First-principles data

Q: What does DFT-HSE06 give for the (10-10) surface of IrNi (space group R-3m) (5.3 Å film) (remark: doubtful: it includes the strain energy of another functional's geometry)?
A: The surface energy is 1.89 J/m².